DFT results

## Zr substituting for Hf at the (011) twin boundary in monoclinic HfO2, substituting for Hf 2.3 Å from the boundary plane, charge 0, one solute atom per 1.13 nm²
DFT (r2SCAN) results
remark: not checked against measurements
E_seg vs. substitutional solute in bulk HfO2 (E_seg < 0: segregation favored): -0.09 eV